- TaNb2WP4 in Pmm2, #25, neutral Nb monovacancy (V_Nb) (site 1 of 2), 32-atom cell: r²SCAN+SOC (remark: doubtful: the average over energy may be far from the value at the Fermi level itself, and can even change the other way) average DOS within approximately ±0.4 eV of the Fermi level 0.324 states/eV per atom
- Y2Pd4Ga3Ge in P-4m2, #115, neutral Pd monovacancy (V_Pd) (site 2 of 3), 30-atom cell: r²SCAN average DOS within approximately ±0.4 eV of the Fermi level 0.469 states/eV per atom
- La2Au in Pnma, #62: SOGGA11 average DOS within approximately ±0.4 eV of the Fermi level 0.985 states/eV per atom
- Sr3CaPt2Pd in R3m, #160: LDA average DOS within approximately ±0.4 eV of the Fermi level 0.337 states/eV per atom
- TiPdZn2 in F-43m, #216, neutral Zn monovacancy (V_Zn) (next to 4 Pd and 4 Zn), 32-atom cell: HSE03 average DOS within approximately ±0.4 eV of the Fermi level 0.448 states/eV per atom
- Sn8Si7C in P1, #1, substitutional Co impurity at the Si site (Co_Si) (site 7 of 7), 1 in 14: HSE average DOS within approximately ±0.4 eV of the Fermi level 0.136 states/eV per atom
- CuFeCoSn2 in Pmma: GGA-PBEsol average DOS within approximately ±0.4 eV of the Fermi level 0.876 states/eV per atom, degree of spin polarisation around EF -18.90 %, Hill-averaged shear modulus GH 69.22 GPa, Hill Young's modulus EH 177.6 GPa, max. Γ phonon freq. (computed cell) 291.6 cm^-1, maximum site-projected spin moment 1.414 Bohr magnetons
- BaNiGa2 in Cmcm, #63, substitutional Cu impurity at the Ni site (Cu_Ni), 1 in 8: HSE12 average DOS within approximately ±0.4 eV of the Fermi level 0.389 states/eV per atom
- SrPd6Si4 in P-6m2: HISS average DOS within approximately ±0.4 eV of the Fermi level 0.286 states/eV per atom
- CV2 in P-3m1, #164: r²SCAN+SOC average DOS within approximately ±0.4 eV of the Fermi level 0.531 states/eV per atom
- Sr2RuCo3Ge4 in C222, #21, substitutional Au impurity at the Co site (Au_Co) (site 2 of 3), 1 in 9: r²SCAN+rVV10 average DOS within approximately ±0.4 eV of the Fermi level 0.519 states/eV per atom, degree of spin polarisation around EF -1.24 %, net spin magnetization integrated over the cell 3.373 Bohr magnetons, maximum site-projected spin moment 1.228 Bohr magnetons
- La3Ir8In in R3m, Sn substituting for In, 1 in 4: r²SCAN average DOS within approximately ±0.4 eV of the Fermi level 0.849 states/eV per atom